Relaxed structures from a DFT study of these cases:
- an O vacancy with added F near the interface of SiO2 on Si(001) (model 3)
- an O vacancy near the interface of SiO2 on Si(001) (model 3)

They can include metastable forms and reference structures, such as a clean host or a free molecule. Learned potentials proposed many of the starting structures, and made any amorphous part.

A periodic cell (FH6O68Si133, net moment 1 μB), relaxed in r2SCAN:
208
Lattice="10.8886 0 0 0 10.8886 0 0.5359 0.1607 30.0152" pbc="T T T"
O 8.32 2.686 0.239
O 2.816 8.173 0.154
Si 4.405 4.081 0.64
Si 1.666 7.077 0.604
Si 3.935 9.298 0.622
Si 1.285 1.262 0.705
Si 9.144 9.074 0.744
Si 7.252 1.541 0.768
Si 9.435 3.75 0.834
Si 7.453 7.356 0.763
Si 2.824 5.39 1.847
Si 5.58 8.192 1.937
Si 2.832 0.018 1.963
Si 8.325 5.5 1.963
Si 0.096 8.184 1.964
Si 5.681 2.746 2.057
Si 8.304 10.824 2.091
Si 0.043 2.59 2.173
Si 4.226 1.369 3.326
Si 1.487 4.067 3.314
Si 4.222 6.748 3.258
Si 1.456 9.553 3.339
Si 6.984 4.148 3.395
Si 9.714 6.773 3.372
Si 6.841 9.55 3.403
Si 9.628 1.247 3.518
Si 2.852 8.141 4.629
Si 2.856 2.725 4.687
Si 0.163 5.417 4.729
Si 5.559 5.457 4.717
Si 8.28 8.154 4.684
Si 5.532 0.027 4.759
Si 8.293 2.725 4.755
Si 0.146 10.831 4.812
Si 1.501 1.365 6.085
Si 6.912 1.383 6.104
Si 4.207 4.086 6.069
Si 9.68 4.066 6.093
Si 1.517 6.804 6.058
Si 6.928 6.814 6.075
Si 4.172 9.508 6.055
Si 9.628 9.484 6.105
Si 5.559 2.741 7.448
Si 8.296 5.435 7.42
Si 2.86 5.451 7.439
Si 11.017 8.135 7.429
Si 5.556 8.179 7.427
Si 2.837 10.877 7.433
Si 8.283 10.891 7.444
Si 0.138 2.708 7.458
Si 4.194 1.369 8.776
Si 9.647 1.356 8.82
Si 1.501 4.077 8.799
Si 6.939 4.091 8.802
Si 4.215 6.817 8.812
Si 9.662 6.779 8.787
Si 1.467 9.519 8.79
Si 6.904 9.546 8.799
Si 11.019 5.421 10.149
Si 8.28 8.151 10.109
Si 5.539 10.929 10.146
Si 2.866 2.726 10.16
Si 8.285 2.731 10.18
Si 5.591 5.457 10.161
Si 2.834 8.182 10.164
Si 11.012 10.873 10.165
Si 1.507 1.354 11.506
Si 6.869 1.401 11.532
Si 4.238 4.096 11.522
Si 9.668 4.088 11.538
Si 1.491 6.773 11.506
Si 6.952 6.816 11.523
Si 9.614 9.497 11.478
Si 4.18 9.588 11.513
Si 10.947 8.09 12.816
Si 5.569 8.225 12.807
Si 8.208 10.848 12.794
Si 11.05 2.708 12.852
Si 2.898 5.455 12.879
Si 8.312 5.457 12.911
Si 2.84 10.928 12.937
Si 5.559 2.786 12.967
Si 9.585 1.318 14.06
Si 1.411 9.44 14.114
Si 1.555 4.057 14.214
Si 4.265 6.899 14.196
Si 6.883 9.532 14.239
Si 6.96 4.167 14.337
Si 9.652 6.797 14.32
Si 4.195 1.429 14.353
Si 10.869 10.759 15.378
Si 8.378 2.691 15.528
Si 2.795 8.186 15.509
Si 11.095 5.395 15.573
Si 5.75 5.767 15.641
Si 8.258 8.207 15.633
Si 5.585 10.936 15.639
Si 3.042 2.982 15.744
O 1.054 0.9 16.073
Si 10.111 3.658 16.785
Si 3.981 9.692 16.825
Si 7.26 1.171 16.916
Si 4.203 4.639 16.86
Si 1.77 6.569 16.882
Si 9.392 9.771 16.907
Si 0.822 2.011 17.23
O 2.339 2.605 17.237
Si 6.895 7.147 17.233
O 2.991 5.612 17.414
O 8.327 10.916 17.436
H 3.082 10.618 17.567
O 4.996 4.017 18.139
H 9.711 4.052 18.148
O 6.737 2.011 18.217
O 1.024 7.192 18.187
O 9.973 9.011 18.241
Si 5.329 8.56 18.289
O 11.208 1.197 18.537
Si 6.304 3.428 18.872
O 7.546 4.48 18.87
O 9.505 6.473 19.004
Si 10.591 7.688 18.96
Si 7.927 6.051 19.138
F 4.591 7.51 19.256
O 5.938 9.735 19.259
Si 10.949 1.244 20.13
O 5.866 3.163 20.388
O 11.062 8.134 20.442
O 9.363 1.203 20.506
O 0.706 2.624 20.633
O 4.689 0.82 20.686
O 7.571 6.33 20.71
Si 5.657 10.415 20.704
O 0.722 10.784 20.759
O 3.281 2.979 21.017
Si 4.743 2.354 21.213
O 7.065 10.922 21.281
O 1.624 4.997 21.373
Si 10.947 9.44 21.39
Si 1.802 3.374 21.544
Si 8.611 0.261 21.602
O 3.094 7.316 21.627
O 4.947 9.305 21.625
O 9.364 9.717 21.621
Si 7.046 6.141 22.238
Si 2.321 6.082 22.347
O 5.59 6.815 22.292
Si 4.439 7.955 22.342
O 6.984 4.573 22.676
O 5.243 2.498 22.75
O 0.78 9.153 22.795
O 1.502 2.858 23.043
O 8.731 0.942 23.054
O 3.45 5.234 23.154
O 7.971 6.933 23.311
O 1.286 6.661 23.447
Si 6.211 3.483 23.606
H 1.954 3.246 23.799
Si 0.722 8.075 23.994
Si 8.079 1.174 24.505
O 7.211 2.54 24.457
O 10.115 7.822 24.486
O 5.323 4.31 24.679
Si 3.907 5.07 24.685
Si 8.667 7.206 24.743
O 7.17 10.764 24.912
O 1.554 8.66 25.23
O 2.733 4.143 25.317
O 4.029 6.503 25.409
O 9.305 1.388 25.538
O 8.757 5.785 25.534
O 7.917 8.313 25.666
O 5.418 8.792 25.736
Si 6.868 9.519 25.92
H 2.938 10.625 26.009
O 0.757 2.626 26.166
Si 4.546 7.62 26.465
Si 2.217 9.438 26.478
Si 2.027 3.51 26.624
Si 10.15 2.187 26.651
O 9.369 3.571 26.995
Si 8.984 5.15 27.006
O 3.27 8.366 27.13
O 3.12 2.571 27.351
O 5.282 4.131 27.43
O 6.928 10.15 27.419
O 1.083 9.914 27.537
O 1.626 4.733 27.59
O 5.433 6.812 27.565
O 5.389 1.424 27.736
O 10.188 5.995 27.716
O 7.613 5.312 27.838
O 10.344 1.148 27.887
Si 4.572 2.788 28.021
Si 6.033 5.41 28.115
Si 6.156 0.202 28.488
Si 0.588 5.491 28.566
Si 11.027 10.726 28.57
O 9.921 9.704 29.181
O 1.393 6.691 29.288
H 7.704 7.283 29.344
O 5.093 10.168 29.294
O 7.218 0.892 29.484
O 4.42 3.075 29.609
O 10.925 4.414 29.627
H 2.335 2.373 29.731
O 5.78 5.318 29.721
O 0.974 0.299 29.872

A periodic cell (FH6O68Si133, charge -1), relaxed in r2SCAN:
208
Lattice="10.8886 0 0 0 10.8886 0 0.5359 0.1607 30.0152" pbc="T T T"
O 2.822 8.188 0.145
O 8.322 2.703 0.243
Si 4.409 4.083 0.644
Si 1.672 7.09 0.598
Si 3.942 9.312 0.613
Si 1.283 1.285 0.704
Si 9.15 9.087 0.737
Si 7.257 1.557 0.775
Si 9.437 3.771 0.835
Si 7.457 7.373 0.762
Si 2.829 5.402 1.843
Si 5.582 8.208 1.935
Si 2.833 0.033 1.953
Si 8.325 5.516 1.963
Si 0.1 8.196 1.959
Si 5.681 2.754 2.064
Si 8.311 10.837 2.088
Si 0.048 2.614 2.174
Si 4.225 1.378 3.326
Si 1.492 4.086 3.317
Si 4.225 6.762 3.255
Si 1.459 9.566 3.333
Si 6.984 4.162 3.395
Si 9.717 6.788 3.37
Si 6.845 9.566 3.401
Si 9.633 1.263 3.515
Si 2.853 8.153 4.626
Si 2.857 2.738 4.687
Si 0.164 5.433 4.73
Si 5.559 5.47 4.717
Si 8.283 8.168 4.683
Si 5.533 0.039 4.758
Si 8.293 2.737 4.754
Si 0.148 10.844 4.808
Si 1.502 1.377 6.084
Si 6.912 1.396 6.104
Si 4.207 4.098 6.07
Si 9.68 4.078 6.092
Si 1.518 6.818 6.058
Si 6.931 6.826 6.073
Si 4.173 9.519 6.053
Si 9.63 9.498 6.104
Si 5.559 2.752 7.45
Si 8.296 5.446 7.42
Si 2.859 5.463 7.44
Si 11.016 8.147 7.431
Si 5.558 8.191 7.422
Si 2.837 10.887 7.431
Si 8.283 10.903 7.445
Si 0.138 2.72 7.457
Si 4.192 1.378 8.776
Si 9.647 1.369 8.821
Si 1.499 4.088 8.799
Si 6.938 4.104 8.803
Si 4.218 6.831 8.808
Si 9.66 6.79 8.788
Si 1.468 9.53 8.791
Si 6.902 9.555 8.798
Si 8.276 8.16 10.111
Si 5.536 10.936 10.147
Si 2.863 2.734 10.16
Si 8.281 2.74 10.182
Si 11.017 5.431 10.15
Si 5.589 5.47 10.161
Si 2.838 8.192 10.163
Si 11.01 10.883 10.166
Si 1.508 1.36 11.509
Si 6.863 1.409 11.532
Si 4.237 4.104 11.516
Si 9.661 4.1 11.541
Si 1.493 6.785 11.501
Si 6.948 6.827 11.53
Si 9.612 9.506 11.478
Si 4.179 9.596 11.52
Si 11.041 2.712 12.849
Si 10.948 8.099 12.811
Si 5.566 8.234 12.82
Si 8.195 10.849 12.791
Si 2.9 5.464 12.87
Si 8.309 5.469 12.92
Si 2.84 10.936 12.946
Si 5.552 2.795 12.967
Si 9.572 1.32 14.054
Si 1.415 9.441 14.118
Si 1.551 4.065 14.2
Si 4.259 6.896 14.2
Si 6.947 4.177 14.341
Si 9.646 6.824 14.322
Si 6.884 9.539 14.255
Si 4.206 1.429 14.364
Si 10.852 10.752 15.369
Si 8.36 2.691 15.522
Si 2.81 8.202 15.511
Si 11.095 5.41 15.552
Si 3.039 2.992 15.729
Si 5.759 5.793 15.65
Si 8.217 8.18 15.658
Si 5.568 10.92 15.66
O 1.021 0.914 16.056
Si 10.096 3.68 16.761
Si 4.199 4.654 16.84
Si 7.244 1.167 16.92
Si 1.77 6.582 16.869
Si 4.046 9.616 16.871
Si 9.369 9.762 16.893
Si 0.803 2.031 17.207
O 2.322 2.617 17.214
Si 6.764 7.228 17.273
O 2.982 5.614 17.408
O 8.338 10.935 17.427
H 3.084 10.582 17.485
O 4.982 4.002 18.113
H 9.694 4.087 18.121
O 6.754 2.029 18.223
O 0.993 7.171 18.175
O 9.979 9.029 18.234
O 11.195 1.229 18.525
Si 5.116 8.401 18.537
Si 6.302 3.451 18.854
O 7.528 4.515 18.86
Si 10.571 7.692 18.948
O 9.463 6.504 19.018
Si 7.867 6.107 19.1
O 5.928 9.794 19.183
Si 10.932 1.254 20.111
O 5.857 3.208 20.377
O 11.06 8.138 20.431
O 9.349 1.215 20.494
O 4.682 0.862 20.64
O 0.689 2.624 20.646
Si 5.655 10.455 20.61
O 7.498 6.368 20.692
O 0.705 10.793 20.735
O 3.272 3.006 21.009
Si 4.738 2.381 21.183
O 7.044 10.948 21.269
O 1.602 4.989 21.396
Si 10.934 9.449 21.364
Si 1.792 3.367 21.547
O 3.119 7.261 21.494
O 4.92 9.356 21.539
Si 8.592 0.264 21.576
O 9.348 9.72 21.593
Si 7.009 6.193 22.223
Si 4.406 7.995 22.167
Si 2.343 6.09 22.311
O 5.582 6.926 22.374
O 5.233 2.507 22.727
O 6.917 4.627 22.669
O 0.77 9.188 22.778
O 8.732 0.926 23.041
O 1.516 2.844 23.05
O 3.481 5.28 23.147
O 7.968 6.946 23.297
O 1.35 6.718 23.419
Si 6.19 3.496 23.583
F 3.87 8.431 23.6
H 1.964 3.252 23.798
Si 0.736 8.105 23.971
O 7.221 2.563 24.413
O 10.131 7.79 24.435
Si 8.077 1.191 24.481
O 5.297 4.274 24.69
Si 3.908 5.081 24.683
Si 8.674 7.219 24.718
O 7.165 10.792 24.922
O 2.704 4.17 25.294
O 1.49 8.696 25.252
O 9.302 1.417 25.519
O 8.747 5.805 25.529
O 4.063 6.471 25.469
O 7.961 8.35 25.647
O 5.46 8.791 25.793
Si 6.897 9.538 25.929
H 2.947 10.634 25.984
O 0.758 2.636 26.171
Si 4.559 7.626 26.487
Si 2.218 9.458 26.467
Si 10.145 2.203 26.64
Si 2.03 3.527 26.611
O 9.369 3.591 26.988
Si 8.987 5.171 26.997
O 3.266 8.378 27.113
O 3.139 2.597 27.326
O 5.306 4.147 27.44
O 6.971 10.178 27.427
O 1.633 4.74 27.593
O 5.429 6.834 27.618
O 1.116 9.957 27.554
O 5.398 1.436 27.734
O 10.2 6.012 27.7
O 7.625 5.34 27.844
O 10.329 1.159 27.874
Si 4.585 2.805 28.013
Si 6.046 5.428 28.133
Si 6.172 0.217 28.485
Si 0.593 5.505 28.559
Si 11.027 10.749 28.568
O 9.928 9.713 29.172
O 1.399 6.705 29.282
H 7.708 7.299 29.343
O 5.108 10.176 29.283
O 7.22 0.914 29.49
O 4.42 3.088 29.603
O 10.92 4.435 29.622
H 2.334 2.385 29.719
O 5.806 5.314 29.74
O 0.945 0.335 29.884

A periodic cell (FH6O68Si133, net moment 1 μB), relaxed in r2SCAN:
208
Lattice="10.8886 0 0 0 10.8886 0 0.5359 0.1607 30.0152" pbc="T T T"
O 8.324 2.695 0.233
O 2.817 8.185 0.152
Si 4.412 4.086 0.641
Si 1.67 7.087 0.605
Si 3.936 9.309 0.623
Si 1.288 1.275 0.706
Si 9.148 9.08 0.741
Si 7.258 1.549 0.764
Si 9.439 3.755 0.837
Si 7.454 7.366 0.755
Si 2.827 5.397 1.843
Si 5.581 8.203 1.932
Si 2.835 0.032 1.96
Si 8.327 5.511 1.955
Si 0.099 8.195 1.962
Si 5.689 2.757 2.057
Si 8.308 10.834 2.087
Si 0.042 2.595 2.177
Si 4.227 1.386 3.32
Si 1.486 4.08 3.309
Si 4.222 6.76 3.252
Si 1.456 9.568 3.334
Si 6.987 4.164 3.391
Si 9.713 6.787 3.366
Si 6.84 9.564 3.396
Si 9.625 1.257 3.519
Si 2.851 8.156 4.62
Si 5.532 0.044 4.75
Si 2.856 2.742 4.681
Si 0.162 5.433 4.722
Si 5.559 5.472 4.71
Si 8.279 8.17 4.676
Si 8.292 2.74 4.751
Si 0.146 10.844 4.809
Si 1.514 6.823 6.047
Si 4.168 9.528 6.042
Si 1.499 1.384 6.077
Si 6.908 1.402 6.096
Si 4.204 4.104 6.062
Si 9.677 4.084 6.085
Si 6.926 6.833 6.066
Si 9.624 9.5 6.099
Si 0.136 2.729 7.447
Si 5.556 2.76 7.439
Si 2.857 5.473 7.428
Si 8.293 5.454 7.41
Si 5.554 8.204 7.411
Si 11.013 8.152 7.421
Si 2.835 10.896 7.422
Si 8.28 10.912 7.434
Si 4.188 1.391 8.765
Si 9.642 1.38 8.807
Si 1.494 4.102 8.786
Si 6.934 4.114 8.79
Si 4.211 6.848 8.793
Si 9.655 6.8 8.777
Si 1.463 9.541 8.777
Si 6.897 9.57 8.786
Si 5.533 0.064 10.136
Si 2.86 2.752 10.144
Si 11.013 5.443 10.138
Si 5.586 5.491 10.138
Si 8.272 8.175 10.093
Si 11.006 10.898 10.148
Si 8.279 2.754 10.168
Si 2.831 8.207 10.15
Si 1.499 1.381 11.487
Si 6.86 1.429 11.52
Si 4.229 4.137 11.491
Si 9.658 4.112 11.527
Si 1.484 6.802 11.49
Si 6.945 6.843 11.509
Si 9.605 9.524 11.457
Si 4.172 9.615 11.503
Si 11.04 2.728 12.836
Si 10.937 8.12 12.792
Si 5.56 8.249 12.793
Si 8.199 10.87 12.777
Si 2.832 0.074 12.92
Si 5.551 2.84 12.932
Si 2.888 5.481 12.861
Si 8.306 5.489 12.898
Si 9.574 1.34 14.046
Si 1.393 9.477 14.09
Si 1.542 4.081 14.195
Si 4.251 6.922 14.18
Si 6.878 9.552 14.223
Si 4.185 1.496 14.31
Si 6.948 4.203 14.322
Si 9.649 6.831 14.302
Si 10.847 10.778 15.372
Si 8.367 2.722 15.505
Si 2.774 8.216 15.475
Si 5.585 0.12 15.567
Si 11.086 5.421 15.551
Si 5.728 5.792 15.635
Si 8.238 8.21 15.628
Si 3.022 3.017 15.733
O 1.018 0.922 16.083
Si 3.951 9.795 16.7
Si 10.091 3.692 16.771
Si 7.246 1.206 16.892
Si 4.18 4.67 16.86
Si 1.755 6.602 16.861
Si 9.363 9.785 16.895
Si 0.797 2.039 17.235
O 2.315 2.633 17.224
Si 6.846 7.178 17.237
O 2.979 5.659 17.416
O 8.309 10.948 17.409
H 3.069 10.693 17.492
O 4.952 4.036 18.147
H 9.657 4.098 18.122
Si 5.324 8.7 18.115
O 6.718 2.046 18.19
O 0.981 7.21 18.157
O 9.937 9.035 18.243
O 11.199 1.236 18.556
Si 6.255 3.436 18.878
O 7.482 4.507 18.92
Si 10.552 7.698 18.941
O 9.458 6.49 18.991
O 5.966 9.851 19.135
Si 7.877 6.08 19.159
F 4.908 6.792 20.008
Si 10.912 1.21 20.142
O 5.803 3.1 20.379
O 11.042 8.11 20.427
O 9.319 1.123 20.487
Si 5.654 10.341 20.645
O 0.645 2.572 20.724
O 0.701 10.747 20.748
O 4.677 0.731 20.794
O 7.576 6.355 20.754
O 3.242 2.885 21.076
Si 4.721 2.289 21.255
O 7.045 10.777 21.317
Si 4.629 7.504 21.405
O 4.942 9.077 21.379
Si 10.946 9.401 21.393
O 1.596 4.925 21.453
Si 8.587 0.194 21.609
Si 1.771 3.297 21.617
O 3.067 7.239 21.681
O 9.371 9.669 21.673
Si 7.095 6.109 22.289
Si 2.308 6.009 22.417
O 5.616 6.771 22.443
O 7.039 4.532 22.685
O 5.259 2.486 22.774
O 0.808 9.098 22.778
O 8.701 0.935 23.032
O 1.494 2.79 23.123
O 3.466 5.167 23.17
O 8.028 6.909 23.338
O 1.306 6.629 23.514
Si 6.24 3.463 23.623
H 1.979 3.174 23.861
Si 0.75 8.068 24.016
Si 8.099 1.158 24.506
O 7.225 2.52 24.487
O 10.148 7.833 24.535
O 5.372 4.322 24.688
Si 3.945 5.06 24.7
Si 8.703 7.199 24.777
O 7.203 10.745 24.923
O 1.604 8.692 25.215
O 2.784 4.131 25.353
O 4.043 6.516 25.38
O 9.348 1.381 25.509
O 8.787 5.771 25.55
O 7.931 8.295 25.691
O 5.431 8.791 25.723
Si 6.883 9.506 25.929
H 2.977 10.637 26.052
O 0.779 2.632 26.169
Si 4.564 7.616 26.452
Si 2.248 9.443 26.491
Si 10.173 2.178 26.64
Si 2.049 3.508 26.645
O 9.381 3.552 26.997
Si 8.998 5.13 27.02
O 3.292 8.355 27.131
O 3.122 2.555 27.381
O 5.279 4.125 27.43
O 6.933 10.139 27.427
O 5.454 6.801 27.542
O 1.101 9.9 27.542
O 1.642 4.737 27.601
O 5.404 1.422 27.729
O 10.195 5.982 27.733
O 7.621 5.287 27.842
O 10.359 1.135 27.87
Si 4.582 2.779 28.03
Si 6.041 5.401 28.111
Si 6.164 0.201 28.489
Si 0.602 5.489 28.578
Si 11.043 10.722 28.567
O 9.933 9.707 29.179
O 1.398 6.7 29.29
H 7.703 7.294 29.336
O 5.094 10.177 29.293
O 7.226 0.894 29.483
O 4.442 3.066 29.618
O 10.947 4.41 29.64
H 2.336 2.399 29.743
O 5.778 5.324 29.714
O 0.989 0.31 29.863

A periodic cell (FH6O68Si133, charge -1), relaxed in r2SCAN:
208
Lattice="10.8886 0 0 0 10.8886 0 0.5359 0.1607 30.0152" pbc="T T T"
O 2.818 8.195 0.136
O 8.324 2.705 0.222
Si 4.407 4.103 0.631
Si 1.667 7.101 0.598
Si 3.937 9.317 0.616
Si 1.292 1.282 0.703
Si 9.147 9.095 0.735
Si 7.256 1.562 0.757
Si 9.437 3.77 0.824
Si 7.455 7.379 0.752
Si 2.824 5.41 1.836
Si 5.581 8.212 1.927
Si 2.838 0.039 1.957
Si 5.685 2.769 2.044
Si 8.328 5.52 1.95
Si 0.098 8.207 1.956
Si 8.305 10.845 2.081
Si 0.045 2.611 2.163
Si 4.224 6.768 3.248
Si 4.229 1.394 3.314
Si 1.488 4.087 3.305
Si 1.458 9.573 3.331
Si 6.988 4.168 3.383
Si 9.716 6.793 3.36
Si 6.842 9.571 3.394
Si 9.629 1.267 3.509
Si 2.853 8.16 4.619
Si 5.532 0.051 4.745
Si 2.858 2.746 4.677
Si 8.293 2.745 4.744
Si 0.164 5.438 4.719
Si 5.56 5.474 4.705
Si 8.282 8.172 4.672
Si 0.147 10.851 4.802
Si 1.518 6.824 6.048
Si 4.173 9.53 6.039
Si 1.503 1.385 6.075
Si 6.91 1.404 6.091
Si 4.209 4.105 6.06
Si 9.68 4.085 6.082
Si 6.93 6.831 6.061
Si 9.63 9.501 6.093
Si 0.136 2.725 7.446
Si 5.56 2.761 7.439
Si 2.862 5.471 7.429
Si 8.297 5.452 7.411
Si 5.559 8.201 7.403
Si 11.018 8.153 7.421
Si 2.838 10.896 7.423
Si 8.281 10.908 7.424
Si 4.196 1.387 8.767
Si 9.64 1.371 8.803
Si 1.5 4.095 8.784
Si 6.94 4.11 8.795
Si 4.219 6.848 8.79
Si 9.662 6.798 8.779
Si 1.467 9.539 8.783
Si 6.906 9.56 8.78
Si 2.865 2.746 10.146
Si 11.02 5.436 10.136
Si 5.592 5.49 10.138
Si 8.281 8.173 10.1
Si 5.546 10.938 10.129
Si 8.282 2.739 10.17
Si 2.843 8.205 10.152
Si 11.003 10.895 10.152
Si 1.507 1.365 11.487
Si 6.868 1.403 11.521
Si 4.244 4.125 11.488
Si 9.664 4.102 11.522
Si 1.499 6.792 11.485
Si 6.952 6.842 11.513
Si 9.614 9.516 11.474
Si 4.189 9.608 11.506
Si 11.045 2.716 12.833
Si 10.968 8.111 12.794
Si 5.579 8.255 12.812
Si 8.195 10.848 12.801
Si 2.851 0.07 12.915
Si 5.55 2.813 12.919
Si 2.906 5.473 12.86
Si 8.317 5.479 12.889
Si 9.586 1.325 14.049
Si 1.441 9.457 14.095
Si 1.556 4.069 14.185
Si 4.267 6.912 14.191
Si 4.207 1.469 14.314
Si 6.944 4.182 14.287
Si 9.664 6.827 14.29
Si 6.882 9.538 14.284
Si 10.869 10.74 15.355
Si 8.361 2.723 15.483
Si 11.097 5.415 15.529
Si 2.805 8.206 15.518
Si 5.744 5.748 15.617
Si 3.028 2.993 15.707
Si 8.253 8.184 15.654
Si 5.593 10.963 15.672
O 1.02 0.877 16.106
Si 10.093 3.686 16.729
Si 4.182 4.644 16.833
Si 3.986 9.704 16.828
Si 7.282 1.198 16.894
Si 1.768 6.575 16.855
Si 9.372 9.79 16.885
Si 0.794 2.034 17.213
O 2.315 2.618 17.201
Si 6.861 7.115 17.202
O 8.517 0.22 17.4
O 2.981 5.619 17.416
H 3.132 10.618 17.636
Si 6.034 9.252 17.753
O 4.969 4.006 18.116
H 9.677 4.085 18.089
O 6.739 2.01 18.216
O 1.003 7.198 18.158
O 9.954 9.036 18.238
O 11.198 1.285 18.569
Si 6.267 3.414 18.86
O 7.501 4.475 18.917
Si 10.564 7.691 18.92
O 9.481 6.476 18.969
Si 7.9 6.055 19.105
O 6.088 9.782 19.326
F 4.864 7.211 19.779
Si 10.87 1.227 20.137
O 5.782 3.125 20.367
O 11.03 8.105 20.42
O 9.276 1.129 20.494
O 7.601 6.346 20.705
Si 5.655 10.366 20.746
O 0.658 10.756 20.73
O 4.665 0.756 20.77
O 0.588 2.574 20.77
O 3.206 2.891 21.044
Si 4.693 2.312 21.225
Si 4.585 7.601 21.287
O 1.568 4.926 21.438
Si 10.911 9.407 21.365
O 4.882 9.163 21.528
O 7 10.856 21.496
Si 8.576 0.208 21.642
Si 1.745 3.301 21.612
O 3.04 7.228 21.559
O 9.33 9.664 21.645
Si 7.043 6.103 22.203
O 5.543 6.716 22.229
Si 2.306 6.027 22.358
O 7.012 4.533 22.636
O 5.208 2.511 22.757
O 0.779 9.13 22.76
O 8.8 0.925 23.072
O 1.512 2.81 23.133
O 3.457 5.196 23.136
O 7.876 6.923 23.329
O 1.324 6.663 23.467
Si 6.218 3.474 23.582
H 2.012 3.212 23.85
Si 0.705 8.071 23.967
O 7.219 2.527 24.428
O 10.084 7.79 24.404
Si 8.109 1.177 24.499
O 5.365 4.34 24.659
Si 3.941 5.088 24.662
Si 8.638 7.2 24.724
O 7.201 10.771 24.915
O 1.49 8.67 25.228
O 2.779 4.172 25.337
O 4.053 6.546 25.337
O 9.318 1.414 25.548
O 8.754 5.786 25.523
O 7.929 8.317 25.669
O 5.428 8.817 25.715
Si 6.882 9.529 25.914
H 2.917 10.624 25.955
O 0.767 2.67 26.167
Si 4.551 7.639 26.425
Si 2.199 9.446 26.451
Si 2.046 3.542 26.628
Si 10.166 2.215 26.655
O 9.371 3.59 27.002
Si 8.986 5.168 27
O 3.264 8.373 27.082
O 3.123 2.585 27.354
O 5.291 4.138 27.414
O 6.934 10.156 27.415
O 5.424 6.818 27.526
O 1.096 9.937 27.533
O 1.644 4.767 27.591
O 5.394 1.433 27.72
O 10.195 6.017 27.698
O 7.614 5.337 27.829
O 10.369 1.176 27.887
Si 4.581 2.799 28.014
Si 6.031 5.425 28.097
Si 6.162 0.214 28.48
Si 0.592 5.517 28.559
Si 11.04 10.746 28.569
O 9.927 9.727 29.169
O 1.387 6.723 29.28
H 7.704 7.308 29.332
O 5.096 10.185 29.283
O 7.224 0.912 29.469
O 4.433 3.09 29.599
O 10.925 4.435 29.611
H 2.338 2.39 29.724
O 5.769 5.343 29.699
O 0.987 0.312 29.871
